First-principles data

Task: estimate the r2SCAN+rVV10 result for Zr(NEtMe)4 adsorbed on α-quartz SiO2(0001) with 9.7 geminal silanols per nm² (coverage 0.70 per nm², reacted: ZrC12H33N4 (with H from the surface, on O), 1 C-H bond opened and 1 N-H bond formed) (remark: this method missed its lab check; other products may be lower).
Answer: reactive adsorption energy from the gas (negative if exothermic) -2.11 eV

Task: estimate the r2SCAN+rVV10 result for hexafluoroacetylacetone (enol) adsorbed on bare rutile TiO2(110) (coverage 0.87 per nm², reacted: split into C5HO2F6 (on Ti) and H (on O), 1 O-H bond opened) (remark: not checked against measurements; depends on the slab's thickness; other products may be lower).
Answer: reactive adsorption energy from the gas (negative if exothermic) -2.27 eV

Task: estimate the ωB97M-V//r2SCAN+rVV10 result for Si(100)-(2×1) with one H on each dimer atom and adsorbed CO2 (coverage 0.85 per nm², reacted: 1 of its O on 1 Si, its C on 1 Si, inserted into a surface bond, and in the surface 1 Si-Si bond opened) (remark: not checked against measurements; other products may be lower).
Answer: reactive adsorption energy from the gas (negative if exothermic) -0.40 eV

Q: What does r2SCAN+rVV10 give for ZrCl4 on W(110) bearing a (2×1) half layer of O at threefold sites (coverage 0.88 per nm², reacted: split into ZrCl3 (on O and W) and Cl (on W), 1 Zr-Cl bond opened) (remark: not checked against measurements; other products may be lower)?
A: The reactive adsorption energy from the gas (negative if exothermic) is -2.47 eV.

Q: What does RPBE-D3//r2SCAN+rVV10 give for AlHMe2 adsorbed on bare α-Al2O3(0001) (coverage 0.73 per nm², reacted: split into AlCH3 (on O), H (on Al) and CH3 (on Al), 1 Al-H and 1 Al-C bonds opened) (remark: not checked against measurements; counts from the monomer, though the vapour can be largely dimers)?
A: The reactive adsorption energy from the gas (negative if exothermic) is -4.01 eV.

Task: estimate the RPBE-D3//r2SCAN+rVV10 result for HBr adsorbed on aminated monoclinic HfO2(001), with 3.8 bridging NH2 and 3.8 bridging OH per nm² (coverage 0.95 per nm², reacted: split into Br (on Hf) and H (on O), 1 Br-H bond opened) (remark: not checked against measurements; the surface is metastable, as it has a lower form; other products may be lower).
Answer: reactive adsorption energy from the gas (negative if exothermic) -1.24 eV

Task: estimate the r2SCAN+rVV10 result for SiH4 on Mo(110) bearing a (2×1) half layer of O at threefold sites (coverage 0.89 per nm², reacted: split into SiH3 (on O) and H (on Mo), 1 Si-H bond opened) (remark: not checked against measurements; other products may be lower).
Answer: reactive adsorption energy from the gas (negative if exothermic) -1.34 eV

Q: What does RPBE-D3//r2SCAN+rVV10 give for acetic acid adsorbed on Si0.5Ge0.5(100)-(2×1), with one H on each dimer atom (coverage 0.82 per nm², reacted: C2H5O2 (with H from the surface, on Si)) (remark: not checked against measurements; one random arrangement of the alloy; other products may be lower)?
A: The reactive adsorption energy from the gas (negative if exothermic) is -0.80 eV.

Task: estimate the HSE06-D3//r2SCAN+rVV10 result for AlMe2Cl adsorbed on β-Si3N4(0001) with 6.0 Cl and 6.0 NH per nm² (coverage 0.67 per nm², reacted: split into AlCH3Cl2 (with Cl from the surface, unbound) and CH3 (on Si), 1 Al-C bond opened) (remark: not checked against measurements; counts from the monomer, though the vapour can be largely dimers; other products may be lower).
Answer: reactive adsorption energy from the gas (negative if exothermic) -1.23 eV

Task: estimate the rev-vdW-DF2//r2SCAN+rVV10 result for trisilylamine adsorbed on fluorinated β-Ga2O3(010), with 2.9 terminal F and 8.7 bridging F per nm² (coverage 0.73 per nm², reacted: split into Si3NH8F (with F from the surface, on Ga) and H (on Ga), 1 Si-H bond opened) (remark: not checked against measurements; the surface is metastable, as it has a lower form; other products may be lower).
Answer: reactive adsorption energy from the gas (negative if exothermic) -1.65 eV

Task: estimate the vdW-DF2 result for SiH2(NHtBu)2 adsorbed on bare Ru(0001) (coverage 0.63 per nm², reacted: split into SiC8H21N2 (on Ru) and H (on Ru), 1 Si-H bond opened) (remark: the same calculation in r2SCAN+rVV10 missed its lab check; other products may be lower).
Answer: reactive adsorption energy from the gas (negative if exothermic) -2.22 eV

Task: estimate the rev-vdW-DF2//r2SCAN+rVV10 result for Ge(100)-(2×1) with one Cl on each dimer atom and adsorbed Cl2 (coverage 0.78 per nm², reacted: split into 2 × Cl (on Ge), 1 Cl-Cl bond opened) (remark: not checked against measurements; other products may be lower).
Answer: reactive adsorption energy from the gas (negative if exothermic) -1.52 eV